{"compound": "CaCdPb", "space_group": "P-62m", "method": "DFT (LDA)", "density [g/cm3]": 7.705, "mean nearest-neighbour (NN) spacing [Å]": 3.029, "unit-cell edge length a [Å]": 7.595, "c [Å]": 4.656, "mean bond length between the Pb site and its 9 nearest neighbours [Å]": 3.115}
{"compound": "TaMo2", "space_group": "I4/mmm", "method": "DFT-PBEsol", "density [g/cm3]": 12.93, "mean nearest-neighbour (NN) spacing [Å]": 2.727, "unit-cell edge length a [Å]": 3.167, "c [Å]": 9.549, "mean bond length between the Mo site and its 8 nearest neighbours [Å]": 2.737}
{"compound": "tetragonal ordered CdS0.25Se0.75", "space_group": "P4/mmm, tetragonal", "method": "rev-vdW-DF2", "density [g/cm3]": 6.697, "mean nearest-neighbour (NN) spacing [Å]": 2.770, "unit-cell edge length a [Å]": 3.978, "c [Å]": 11.26, "mean bond length between the Cd site and its 3 nearest neighbours [Å]": 2.794}
{"compound": "AgAu2Sn", "space_group": "R3m", "method": "DFT-PBEsol", "density [g/cm3]": 13.85, "mean nearest-neighbour (NN) spacing [Å]": 2.860, "unit-cell edge length a [Å]": 4.712, "c [Å]": 23.22, "mean radius of the first coordination shell around the gold site [Å]": 3.052}
{"compound": "hexagonal CrP", "space_group": "P6_3/mmc, hexagonal", "method": "DFT-PBE", "density [g/cm3]": 5.610, "mean nearest-neighbour (NN) spacing [Å]": 2.324, "unit-cell edge length a [Å]": 3.076, "c [Å]": 5.993, "mean bond length between the P site and its 6 nearest neighbours [Å]": 2.324, "measured": "CrP (Pnma): density 5.49 g/cm³ (X-ray)"}
{"compound": "cubic CsCl", "space_group": "Pm-3m, cubic", "system": "-1.5% biaxial strain parallel to (110)", "method": "DFT (LDA)", "density [g/cm3]": 4.539, "mean nearest-neighbour (NN) spacing [Å]": 3.391, "shortest Cs–neighbor distance in the first coordination shell [Å]": 3.391, "distance from Cs to its farthest first-shell neighbor [Å]": 3.450, "(110) out-of-plane strain [%]": 1.062, "measured": "unstrained CsCl (CsCl structure, Pm-3m): density 3.988 g/cm³ (298 K, X-ray density, X-ray diffraction)"}
{"compound": "Al4N3As", "space_group": "Pmm2", "method": "DFT-PBE", "density [g/cm3]": 3.619, "mean nearest-neighbour (NN) spacing [Å]": 1.987, "unit-cell edge length a [Å]": 3.237, "unit-cell parameter b [Å]": 6.901, "c [Å]": 4.619, "mean radius of the first coordination shell around the aluminum site [Å]": 1.943}
{"compound": "orthorhombic TaSiCSn", "space_group": "Pmm2, orthorhombic", "method": "DFT-PBE", "density [g/cm3]": 8.257, "mean nearest-neighbour (NN) spacing [Å]": 2.145, "unit-cell edge length a [Å]": 2.985, "unit-cell parameter b [Å]": 3.116, "c [Å]": 7.344, "mean bond length between the Ta site and its 2 nearest neighbours [Å]": 2.706}